Calculated properties

- glassy InGaZnO₄, Ga atom (bonded to 6 O; to 5 O without the defect; 2.66 Å from the defect) at interstitial H (charge -1; as a hydroxyl; nearest metals Ga at 2.2 Å, Ga at 2.5 Å, Ga at 2.7 Å, Zn at 2.8 Å and In at 3.0 Å): DFT-r2SCAN (remark: such values missed their lab check; a learned potential made the glass; metals trap two of the electrons, and in HSE06 such forms are almost never as stable as charge +1; includes a lasting rearrangement of the glass) nuclear quadrupole coupling constant C_Q of ⁷¹Ga -19.4 MHz, asymmetry parameter of the nuclear quadrupole interaction 0.75
- glassy Ga₂O₃, Ga atom (bonded to 5 O; 3.10 Å from the defect) at interstitial H (charge +1; as a hydroxyl; nearest metals Ga at 2.4 Å, Ga at 2.6 Å, Ga at 2.6 Å, Ga at 3.1 Å and Ga at 3.4 Å): LAK on r²SCAN geometries (remark: such values missed their lab check; a learned potential made the glass; includes a lasting rearrangement of the glass) nuclear quadrupole coupling constant C_Q of ⁷¹Ga -16.1 MHz